Al3Zr5N (space group P63/mcm, #193) was studied in HSE12, where its near-Fermi-level density of states (DOS, window half-width ≈ 0.4 eV) equals 0.425 states/eV per atom.

Within rev-vdW-DF2, Bi2Sb2S3Te3 (space group C2/m, #12) is found to have a calculated energy separation between the highest filled and lowest empty states of 0.000 eV.

The Nb_Ir (q = 0) defect in RhIrNb2 (space group P4/mmm, #123) (32-atom cell) was studied in HSE06, where its near-Fermi-level density of states (DOS, window half-width ≈ 0.4 eV) equals 0.572 states/eV per atom.

Within r2SCAN+D3(BJ), a neutral Zr vacancy (site 2 of 3) in Zr5P2Se4 (space group C2/m) (33-atom cell) is found to have a near-Fermi-level density of states (DOS, window half-width ≈ 0.4 eV) of 0.372 states/eV per atom.

A neutral Sb vacancy (site 4 of 4) in In7AlSb8 (space group Amm2) (32-atom cell, from the pure elements) was studied in SevenNet-0 (machine-learned potential), where its formation enthalpy equals 1.8 eV.

The V_Ge (q = 0) defect in RhSc2GeSi (space group C2/m, #12) (30-atom cell) was studied in r2SCAN, where its near-Fermi-level density of states (DOS, window half-width ≈ 0.4 eV) equals 0.601 states/eV per atom.

Within r2SCAN, the Ge_Mn (q = 0) defect in post-perovskite MnGeO3 (30-atom cell) (remark: not the ground state) is found to have a calculated widest gap in the density of states around EF of 1.924 eV and a calculated energy separation between the highest filled and lowest empty states of 1.924 eV.

Within TASK, PtMnBaO6 (11-20) (space group P312, #149) (5.1 Å film) is found to have a magnetization M of 0.1 Bohr magnetons per atom.

The Al_Ga defect in Ga4PtRh (space group P4/mmm, #123) (1 in 16) was studied in optB88-vdW (remark: doubtful: it includes the strain energy of another functional's geometry), where its energy of substitution equals -0.6 eV.

In the lab, VLuO3 (Pnma) shows an ordered moment of 1.18 μB (distorted perovskite, for V, 4.2 K, neutron diffraction). VLuO3 (space group Pnma, #62) was studied in vdW-DF2, where its near-Fermi-level density of states (DOS, window half-width ≈ 0.4 eV) equals 0.471 states/eV per atom, its spin polarization near the Fermi level equals 99.97 % and its maximum atom-resolved spin moment equals 1.766 Bohr magnetons.

Al3Cr2 (0 0 1) (space group P4132, #213) (11.3 Å film) was studied in rev-vdW-DF2 (remark: doubtful: the cells may be in different spin or electronic states, so their differences needn't come from the stated change), where its spin polarization near the Fermi level equals -1.22 %.

Al2Ga3P4Sb (space group Imm2, #44) was studied in BLYP (remark: doubtful: it includes the strain energy of another functional's geometry), where its formation energy per atom equals -0.5 eV/atom.

The Cd_Sb defect (5-fold site) in Ni4PtLa2Sb3 (space group C222, #21) (1 in 9) was studied in r2SCAN+rVV10, where its energy of substitution equals 2.0 eV.

The Pt_S (q = 0) defect (site 2 of 4) in Pt2SnNbS8 (space group C2/m, #12) (24-atom cell) was studied in optB88-vdW (remark: doubtful: the average over energy may be far from the value at the Fermi level itself, and can even change the other way), where its near-Fermi-level density of states (DOS, window half-width ≈ 0.4 eV) equals 0.216 states/eV per atom.

Bi2SbTe (10-10) (space group R-3m, #166) (8.0 Å film) was studied in r2SCAN (remark: doubtful: it includes the strain energy of another functional's geometry), where its E_surf equals 0.3 J m⁻².

Within HISS, Fe substituting for Cu in Mg5CuO6 (space group C2/m) (1 in 4) (remark: doubtful) is found to have a calculated widest gap in the density of states around EF of 2.276 eV.